First-principles data

| Formula | Symmetry | Theory | Result |
|---|---|---|---|
| PbCd3Cl8 | R-3m, #166 | r2SCAN + SOC | valence-band spin splitting 0.00 meV; spin-splitting parameter α of the valence band 0.00 eV Å; conduction-band spin splitting Δ_c 0.00 meV; linear spin-splitting coefficient of the conduction band 0.00 eV Å |
| Na2LuMoO4(PO4) | Ibca, #73 | r2SCAN + SOC | valence-band spin splitting 0.00 meV; spin-splitting parameter α of the valence band 0.00 eV Å; conduction-band spin splitting Δ_c 0.00 meV; linear spin-splitting coefficient of the conduction band 0.00 eV Å |
| C18H18O4S2 | C2, #5 | r2SCAN + SOC | valence-band spin splitting 0.00 meV; conduction-band spin splitting Δ_c 0.00 meV |
| Cs2Pt(SeO3)2 | C2/m, #12 | r2SCAN + SOC | valence-band spin splitting 0.00 meV; spin-splitting parameter α of the valence band 0.00 eV Å; conduction-band spin splitting Δ_c 0.00 meV; linear spin-splitting coefficient of the conduction band 0.00 eV Å |
| Ac2SnAt2 | R-3m, #166 | r2SCAN + SOC | valence-band spin splitting 0.00 meV; spin-splitting parameter α of the valence band 0.00 eV Å; conduction-band spin splitting Δ_c 0.00 meV; linear spin-splitting coefficient of the conduction band 0.00 eV Å |
| LiAgCl4 | C2/c | r2SCAN + SOC | valence-band spin splitting 0.00 meV; spin-splitting parameter α of the valence band 0.00 eV Å; conduction-band spin splitting Δ_c 0.00 meV; linear spin-splitting coefficient of the conduction band 0.00 eV Å |
| K2LaBiO4 | P2/m, #10 | r2SCAN + SOC | valence-band spin splitting 0.00 meV; spin-splitting parameter α of the valence band 0.00 eV Å; conduction-band spin splitting Δ_c 0.00 meV; linear spin-splitting coefficient of the conduction band 0.00 eV Å |
| Rb3K2NpS6 | C2/m, #12 | r2SCAN + SOC | valence-band spin splitting 0.00 meV; spin-splitting parameter α of the valence band 0.00 eV Å; conduction-band spin splitting Δ_c 0.00 meV; linear spin-splitting coefficient of the conduction band 0.00 eV Å |
| Zn2InTaN4 | Pmn21 | r2SCAN + SOC | valence-band spin splitting 0.00 meV; conduction-band spin splitting Δ_c 0.00 meV |
| CuInSnS4 | Imma | r2SCAN + SOC | valence-band spin splitting 0.00 meV; spin-splitting parameter α of the valence band 0.00 eV Å; conduction-band spin splitting Δ_c 0.00 meV; linear spin-splitting coefficient of the conduction band 0.00 eV Å |
| Ba8AuSb5 | I-4, #82 | r2SCAN + SOC | valence-band spin splitting 110 meV; conduction-band spin splitting Δ_c 79 meV |
| SrH4P2O6 | P-1, #2 | r2SCAN + SOC | valence-band spin splitting 0.00 meV; spin-splitting parameter α of the valence band 0.00 eV Å; conduction-band spin splitting Δ_c 0.00 meV; linear spin-splitting coefficient of the conduction band 0.00 eV Å |
| Sr2CaSbN | P4/mmm | r2SCAN + SOC | valence-band spin splitting 0.00 meV; spin-splitting parameter α of the valence band 0.00 eV Å; conduction-band spin splitting Δ_c 0.00 meV; linear spin-splitting coefficient of the conduction band 0.00 eV Å |
| Rb4Au2AsP | Amm2, #38 | r2SCAN + SOC | valence-band spin splitting 0.00 meV; conduction-band spin splitting Δ_c 0.00 meV |
| NaYAt4 | P2/m, #10 | r2SCAN + SOC | valence-band spin splitting 0.00 meV; spin-splitting parameter α of the valence band 0.00 eV Å; conduction-band spin splitting Δ_c 0.00 meV; linear spin-splitting coefficient of the conduction band 0.00 eV Å |
| K6CaI8 | Fm-3m, #225 | r2SCAN + SOC | valence-band spin splitting 0.00 meV; spin-splitting parameter α of the valence band 0.00 eV Å; conduction-band spin splitting Δ_c 0.00 meV; linear spin-splitting coefficient of the conduction band 0.00 eV Å |
| Li4Sr3Sn2N6 | C2/m, #12 | r2SCAN + SOC | valence-band spin splitting 0.00 meV; spin-splitting parameter α of the valence band 0.00 eV Å; conduction-band spin splitting Δ_c 0.00 meV; linear spin-splitting coefficient of the conduction band 0.00 eV Å |
| Cs2AgVSe4 | Fddd, #70 | r2SCAN + SOC | valence-band spin splitting 0.00 meV; spin-splitting parameter α of the valence band 0.00 eV Å; conduction-band spin splitting Δ_c 0.00 meV; linear spin-splitting coefficient of the conduction band 0.00 eV Å |
| BaGeS3 | C2/m, #12 | r2SCAN + SOC | valence-band spin splitting 0.00 meV; spin-splitting parameter α of the valence band 0.00 eV Å; conduction-band spin splitting Δ_c 0.00 meV; linear spin-splitting coefficient of the conduction band 0.00 eV Å |
| Cd2(SeO4)(OH)2 | C2/c | r2SCAN + SOC | valence-band spin splitting 0.00 meV; spin-splitting parameter α of the valence band 0.00 eV Å; conduction-band spin splitting Δ_c 0.00 meV; linear spin-splitting coefficient of the conduction band 0.00 eV Å |
| Zn2Se3O8 | C2/c, #15 | r2SCAN + SOC | valence-band spin splitting 0.00 meV; spin-splitting parameter α of the valence band 0.00 eV Å; conduction-band spin splitting Δ_c 0.00 meV; linear spin-splitting coefficient of the conduction band 0.00 eV Å |
| Rb2NaCo(CN)6 | P2_1/c, #14 | r2SCAN + SOC | valence-band spin splitting 0.00 meV; spin-splitting parameter α of the valence band 0.00 eV Å; conduction-band spin splitting Δ_c 0.00 meV; linear spin-splitting coefficient of the conduction band 0.00 eV Å |
| Tl3Br2Cl | Immm, #71 | r2SCAN + SOC | valence-band spin splitting 0.00 meV; spin-splitting parameter α of the valence band 0.00 eV Å; conduction-band spin splitting Δ_c 0.00 meV; linear spin-splitting coefficient of the conduction band 0.00 eV Å |
| C14H12Br2S3 | P2_12_12, #18 | r2SCAN + SOC | valence-band spin splitting 0.00 meV; conduction-band spin splitting Δ_c 0.00 meV |